Calculated properties

Q: What does rev-vdW-DF2 give for the dissociation of adsorbed SiH$_4$ into adsorbed SiH$_3$ and H on F-precovered Mo(110) (7.1 F atoms per nm²) (supercell area of 1.12 nm²) (remark: this method missed its lab check on clean surfaces' barriers; the layer rearranges into a higher form than its reference, and a lower one may exist; an adsorbed state may be short-lived)?
A: The reverse activation barrier from the separately adsorbed products is 0.25 eV.

Q: What does r²SCAN+rVV10//rev-vdW-DF2 give for the reaction C2H2* → 2 CH* on Si-terminated tetragonal MoSi2(112) precovered with 7.3 Si per nm² (supercell area of 1.24 nm²) (remark: the same calculation in rev-vdW-DF2 missed its lab check on clean surfaces' barriers; the barrier may be too high, as the path starts above the reactants' lowest state; the surface itself rearranges; counts from the reactant's rearranged layer; the top may be too high, as its layer is in a higher form than the reactant's; the search may have missed a lower arrangement of the layer)?
A: The reverse activation barrier from the separately adsorbed products is 1.78 eV, the energy of the transition state relative to the gas-phase reactant is -0.76 eV and the energy of the transition state less that on the clean surface, both relative to the gas is 0.63 eV.

Q: What does rev-vdW-DF2 give for the reaction CO* → C* + O* on Si-terminated CoSi2(111) precovered with 16.1 Si per nm² (supercell area of 1.12 nm²) (remark: this method missed its lab check on clean surfaces' barriers; the surface itself rearranges)?
A: The reverse activation barrier from the separately adsorbed products is 1.66 eV.

Task: estimate the rev-vdW-DF2 result for the reaction BCl2* → BCl* + Cl* on Ru(0001) precovered with 23.6 B per nm² (1.02 nm² cell) (remark: this method missed its lab check on clean surfaces' barriers; the surface itself rearranges; the layer has a lower arrangement that the search missed; the barrier may be too high, as the path starts above the reactants' lowest state; the layer rearranges into a lower form than its reference; the search may have missed a lower arrangement of the layer).
Answer: reverse activation barrier from the separately adsorbed products 1.29 eV

Q: What does RPBE//rev-vdW-DF2 give for the reaction Co(cyclo[CCHCHCHCH])* → Co* + cyclo[CCHCHCHCH]* on Co/Si-terminated CoSi(100) precovered with 15.4 Si per nm² (supercell area of 1.17 nm²) (remark: the surface itself rearranges; the layer rearranges into a higher form than its reference, and a lower one may exist; the barrier may be too high, as the path starts above the reactants' lowest state; the saddle has no imaginary mode on a rigid slab)?
A: The reverse activation barrier from the separately adsorbed products is 2.10 eV.

Task: estimate the r²SCAN+rVV10//rev-vdW-DF2 result for the reaction HI* → H* + I* on Al/Ni-terminated NiAl(110) precovered with 10.7 O per nm² (0.94 nm² cell) (remark: the same calculation in rev-vdW-DF2 missed its lab check on clean surfaces' barriers; the surface itself rearranges; the saddle is mainly another motion than the bond's breaking).
Answer: reverse activation barrier from the separately adsorbed products 1.96 eV

Task: estimate the rev-vdW-DF2 result for the reaction N2* → 2 N* on Rh(111) precovered with 6.0 N per nm² (1.01 nm² cell) (remark: this method missed its lab check on clean surfaces' barriers; the layer rearranges into a lower form than its reference; the layer has a lower arrangement that the search missed).
Answer: reverse activation barrier from the separately adsorbed products 1.87 eV

Task: estimate the RPBE//rev-vdW-DF2 result for the reaction HCl* → Cl* + H* on Al-terminated θ-CuAl2(001) precovered with 9.6 Cl per nm² (supercell area of 1.46 nm²) (remark: the surface itself rearranges; an adsorbed state may be short-lived; the layer has a lower arrangement that the search missed; may include a further rebuilding of the surface).
Answer: reverse activation barrier from the separately adsorbed products 1.55 eV

Task: estimate the optB88-vdW//rev-vdW-DF2 result for the reaction H2* + Cl* → HCl* + H* on Ir(111) precovered with 5.8 I per nm² (supercell area of 1.03 nm²) (remark: the same calculation in rev-vdW-DF2 missed its lab check on clean surfaces' barriers).
Answer: reverse activation barrier from the separately adsorbed products 0.65 eV

Q: What does optB88-vdW//rev-vdW-DF2 give for the decomposition of SiHF* to SiH* + F* over silicon-terminated C54 TiSi$_2$(111) with additional preadsorbed silicon (17.6 atoms/nm²) (supercell area of 1.36 nm²) (remark: the same calculation in rev-vdW-DF2 missed its lab check on clean surfaces' barriers; the surface itself rearranges; the layer rearranges into a lower form than its reference; an adsorbed state may be short-lived; the layer has a lower arrangement that the search missed; the search may have missed a lower arrangement of the layer)?
A: The reverse activation barrier from the separately adsorbed products is 0.96 eV.

Task: estimate the RPBE//rev-vdW-DF2 result for the reaction CH* → C* + H* on Al/Sc-terminated Al3Sc(111) precovered with 14.6 N per nm² (supercell area of 1.16 nm²) (remark: the surface itself rearranges; the layer rearranges into a higher form than its reference, and a lower one may exist; the layer rearranges into a lower form than its reference; the layer has a lower arrangement that the search missed; the barrier may be too high, as the path starts above the reactants' lowest state; counts from the reactant's rearranged layer; may include a further rebuilding of the surface).
Answer: reverse activation barrier from the separately adsorbed products 3.21 eV